Calculated properties

We ran scalar-relativistic PBE0 on an isolated pair of neutral P and Br atoms (lowest electronic state found, head-on collision, by centre-of-mass energy) (remark: not checked against measurements) and found that its distance of closest approach at 1 eV is 1.690 angstrom, its distance of closest approach at 3 eV is 1.622 angstrom, its distance of closest approach at 10 eV is 1.475 angstrom, its distance of closest approach at 30 eV is 1.275 angstrom, its distance of closest approach at 100 eV is 0.999 angstrom and its distance of closest approach at 300 eV is 0.735 angstrom. When the gas-phase reaction SiMe3(tBu) → SiMe3 + tBu is calculated with r2SCAN-D4//PBE0-D3(BJ), the ΔH_diss(298 K) of the bond is 303.7 kJ/mol. We ran LAK on r2SCAN geometries on a Zn atom (bonded to 3 O; to 4 O without the defect; 1.82 Å from the defect) at an O vacancy (charge 0; the missing O was bonded to 3 In and 1 Zn; nearest metals In at 1.8 Å, Zn at 1.8 Å, In at 2.2 Å, In at 2.9 Å and Zn at 3.7 Å) in amorphous mixed oxide of indium, gallium and zinc in the atomic proportions 1:1:2 (remark: such values missed their lab check; a learned potential made the glass) and found that its C_Q (e²qQ/h) of ⁶⁷Zn is -15.8 MHz. When a manganese interstitial in β-silicon nitride [P63/m, no. 176] is calculated with DFT-HSE06, the nearest-neighbour Mn–N distance, charge state 0 is 2.48 angstrom, the nearest-neighbour Mn–Si distance, charge state -2 is 2.33 angstrom and the nearest-neighbour Mn–Si distance, charge state -3 is 2.36 angstrom. We ran r2SCAN ΔSCF on interstitial H next to interstitial H in Cu2O [Pn-3m] (charge 0, atom: O with 1 H at 0.98 Å and 2 Cu at 1.81 to 1.90 Å, 1.0 Å from the defect) (remark: such values missed their lab check) and found that its O 1s core-level shift relative to the perfect crystal is 0.38 eV, its initial-state O 1s binding-energy shift with respect to the pristine crystal is -0.11 eV and its final-state contribution to the O 1s core-level shift relative to the perfect crystal is 0.49 eV. When O-site-doped ZnO (P63mc, [H]/([H]+[O]) = 6.25%, N_H = 2.6×10²¹ cm⁻³) (periodically repeated neutral impurity with 3m point symmetry, at the pure host's r2SCAN lattice constants, SOC not included) is calculated with DFT-r2SCAN (remark: not checked against measurements; another form is close in energy, and other methods may prefer it), the free electrons per dopant is 1. We ran r2SCAN-D4//ωB97X-D3(BJ) on the gas-phase electron-impact dissociative ionization WOCl4(OH2) + e⁻ → Cl⁺ + WOCl3(OH2) + 2e⁻ (remark: not checked against measurements) and found that its thermodynamic threshold (T = 0 K) is 15.88 eV. We ran ωB97M-V//PBE0-D3(BJ) on the gas-phase reaction GaH2(OtBu) → GaH2 + OtBu (remark: not checked against measurements) and found that its ΔH_diss(298 K) of the bond is 393.6 kJ/mol, its reaction Gibbs energy, ΔrG, at T = 298 K and p = 1 bar is 343 kJ/mol, its reaction Gibbs energy, ΔrG, at T = 500 K and p = 1 bar is 309 kJ/mol and its reaction Gibbs energy, ΔrG, at T = 700 K and p = 1 bar is 274 kJ/mol.